Computed values

[HSE06-D3(BJ)//r2SCAN+rVV10] amorphous Si₃N₄, surface groups: 4.3 NH₂/nm² + 4.3 NH/nm², reaction N-H* + HfCl4 → N-HfCl3* + HCl at a full inhibitor layer of (3-aminopropyl)triethoxysilane (bound by APTES → SiC9H22NO3* + H*; 1.7 per nm²), less one molecule per cell,, 1.16 nm² supercell (remark: not checked against measurements; its edge-sharing tetrahedra may be unusually reactive; one patch of a glass that a learned potential made; the slab has a lower form): reaction energy with the products still adsorbed, referenced to the separated reactants = -1.96 eV
[RPBE//r2SCAN+rVV10] (111)-oriented TiN terminated by a full monolayer of fluorine instead of the next plane of nitrogen, reaction MoOCl4 → MoCl4* + O* (in which further bonds part too), 0.93 nm² supercell (remark: not checked against measurements; other bonds change too; the path was followed in a higher electronic state): reaction energy to the adsorbed products relative to the separated reactants (annealed surface) = -1.47 eV
[rev-vdW-DF2//r2SCAN+rVV10] bare Ru(0001), reaction Ru(EtCp)2 → C14H17Ru* + H* (by C-H scission; Ru(EtCp)2 = bis(ethylcyclopentadienyl)ruthenium) at a full inhibitor layer of 1-hexene (bound by BuCHCH2 → C6H11* + ½ H2; 4.4 per nm²), less one molecule per cell,, 1.57 nm² cell (remark: not checked against measurements): reaction energy with the products still adsorbed, referenced to the separated reactants = -0.65 eV
[r2SCAN+rVV10] a-HfO₂ (6.7 OH/nm²), reaction Hf(NO3)4 → Hf(NO3)3* + NO3* at a full inhibitor layer of acetic acid (bound by AcOH + OH* → C2H3O2* + H2O; 6.7 per nm²), 1.19 nm² supercell (remark: not checked against measurements; a surface atom is drawn up, over an unknown barrier; one patch of a glass that a learned potential made): reaction energy with the products still adsorbed, referenced to the separated reactants = 0.46 eV
[rev-vdW-DF2//r2SCAN+rVV10] amorphous SiO₂ dried to 1.4 free OH per nm², with strained Si atoms exposed, reaction O-H* + Ru(tmm)(CO)3 → O-Ru(CO)3(tmm·H)* (Ru(tmm)(CO)3 = tricarbonyl(trimethylenemethane)ruthenium) at a full inhibitor layer of butanethiol (bound by BuSH → C4H9S* + H*; 0.7 per nm²), 1.45 nm² supercell (remark: not checked against measurements; one patch of a glass that a learned potential made; the slab has a lower form): reaction energy with the products still adsorbed, referenced to the separated reactants = -0.75 eV
[rev-vdW-DF2//r2SCAN+rVV10] bare Cu(111) surface, reaction Ru(tmm)(CO)3 → Ru(tmm)(CO)2* + CO* (Ru(tmm)(CO)3 = tricarbonyl(trimethylenemethane)ruthenium) at a full inhibitor layer of 1-hexene (bound by BuCHCH2 → C6H11* + ½ H2; 2.7 per nm²), 1.48 nm² supercell (remark: not checked against measurements; the inhibitors move aside, over an unknown barrier): reaction energy with the products still adsorbed, referenced to the separated reactants = -0.03 eV
[rev-vdW-DF2//r2SCAN+rVV10] bare Mo(110), reaction Hf(MeCp)2Me2 → Hf(MeCp)Me2* + MeCp* (Hf(MeCp)2Me2 = dimethylbis(methylcyclopentadienyl)hafnium), 1.12 nm² cell (remark: not checked against measurements): reaction energy to the adsorbed products relative to the separated reactants (annealed surface) = -2.94 eV
[r2SCAN+rVV10] bare W(110) surface, reaction MoCp2H2 → C10H11Mo* + H* (by C-H scission; MoCp2H2 = bis(cyclopentadienyl)dihydridomolybdenum) at a full inhibitor layer of butanethiol (bound by BuSH → C4H9S* + ½ H2; 6.1 per nm²), less one molecule per cell,, 1.48 nm² supercell (remark: not checked against measurements; the inhibitors move aside, over an unknown barrier; the reference layer relaxed to a lower form): reaction energy with the products still adsorbed, referenced to the separated reactants = -0.08 eV